DFT results

N_O substitutional defect near the SiO2/Al0.25Ga0.75N interface, polar-face model, 2.1 Å into amorphous SiO2 from interface 2 (N face, (000-1), of Al0.25Ga0.75N against SiO2), site bonded to 1 Ga + 1 Si by HISS (remark: one site in one model; shallow levels aren't counted) → stable charge state q at EF = EV (Al0.25Ga0.75N) 2 e, equilibrium charge state with EF at the conduction band edge of Al0.25Ga0.75N -1 e